Computed values

DFT-r2SCAN run on hexagonal AlMo3Zr2 (space group P6_3/mmc) finished: formation energy = -0.27 eV/atom
r2SCAN+U run on trigonal Mn12NiCl24F2 (space group P-3) finished: formation energy = -1.66 eV/atom
r2SCAN+rVV10 run on ilmenite-type VMnO3 (space group P-1) finished: formation energy = -2.45 eV/atom
DFT-r2SCAN run on NdMnZnGe2 (space group I-4m2) finished: formation energy = -0.56 eV/atom